Calculated properties

r2SCAN + spin-orbit coupling predicts that Sn(SO4)2·2H2O in P21/c has a valence spin splitting of 0.00 meV, a valence spin splitting coefficient α of 0.00 eV Å, a conduction spin splitting of 0.00 meV and a conduction spin splitting coefficient α of 0.00 eV Å.
r2SCAN + spin-orbit coupling predicts that Na2In2B2P4O18H2 in P21/c, monoclinic has a valence spin splitting of 0.00 meV, a valence spin splitting coefficient α of 0.00 eV Å, a conduction spin splitting of 0.00 meV and a conduction spin splitting coefficient α of 0.00 eV Å.
r2SCAN + spin-orbit coupling predicts that the rubidium lithium tantalum oxide RbLi3Ta4O12 in Im-3, cubic has a valence spin splitting of 0.00 meV, a valence spin splitting coefficient α of 0.00 eV Å, a conduction spin splitting of 0.00 meV and a conduction spin splitting coefficient α of 0.00 eV Å.
r2SCAN + spin-orbit coupling gives trigonal Ti5Na4O12 a valence spin splitting of 0.00 meV, a valence spin splitting coefficient α of 0.00 eV Å, a conduction spin splitting of 0.00 meV and a conduction spin splitting coefficient α of 0.00 eV Å.
r2SCAN + spin-orbit coupling gives C10H15N3O8 in P1, triclinic a valence spin splitting of 0.00 meV and a conduction spin splitting of 0.00 meV.
r2SCAN + spin-orbit coupling predicts that the cesium potassium copper antimonide Cs3K2CuSb2 in R-3m, rhombohedral has a valence spin splitting of 0.00 meV, a valence spin splitting coefficient α of 0.00 eV Å, a conduction spin splitting of 0.00 meV and a conduction spin splitting coefficient α of 0.00 eV Å.
r2SCAN + spin-orbit coupling predicts that As2Se2S in C2/m, monoclinic has a valence spin splitting of 0.00 meV, a valence spin splitting coefficient α of 0.00 eV Å, a conduction spin splitting of 0.00 meV and a conduction spin splitting coefficient α of 0.00 eV Å.
r2SCAN + spin-orbit coupling gives Bi6MoO12 in R-3 a valence spin splitting of 0.00 meV, a valence spin splitting coefficient α of 0.00 eV Å, a conduction spin splitting of 0.00 meV and a conduction spin splitting coefficient α of 0.00 eV Å.
r2SCAN + spin-orbit coupling predicts that the sodium gallium tin chloride NaGaSn2Cl6 in R3, rhombohedral has a valence spin splitting of 4 meV and a conduction spin splitting of 91 meV.
r2SCAN + spin-orbit coupling predicts that C14H18Br2N2S2 in P-1, triclinic has a valence spin splitting of 0.00 meV, a valence spin splitting coefficient α of 0.00 eV Å, a conduction spin splitting of 0.00 meV and a conduction spin splitting coefficient α of 0.00 eV Å.
r2SCAN + spin-orbit coupling gives LiTlSn2Br6 in R3 a valence spin splitting of 0.00 meV, a valence spin splitting coefficient α of 0.12 eV Å, a conduction spin splitting of 220 meV and a conduction spin splitting coefficient α of 0.90 eV Å.
r2SCAN + spin-orbit coupling predicts that C17H17N3O in P21, monoclinic has a valence spin splitting of 0.00 meV and a conduction spin splitting of 0.00 meV.
r2SCAN + spin-orbit coupling gives CsHS2O6F2 in C2/c a valence spin splitting of 0.00 meV, a valence spin splitting coefficient α of 0.00 eV Å, a conduction spin splitting of 0.00 meV and a conduction spin splitting coefficient α of 0.00 eV Å.
r2SCAN + spin-orbit coupling gives C11H12N2OS in P-1 a valence spin splitting of 0.00 meV, a valence spin splitting coefficient α of 0.00 eV Å, a conduction spin splitting of 0.00 meV and a conduction spin splitting coefficient α of 0.00 eV Å.
r2SCAN + spin-orbit coupling gives Ba2CaZn3F12 in R-3m a valence spin splitting of 0.00 meV, a valence spin splitting coefficient α of 0.00 eV Å, a conduction spin splitting of 0.00 meV and a conduction spin splitting coefficient α of 0.00 eV Å.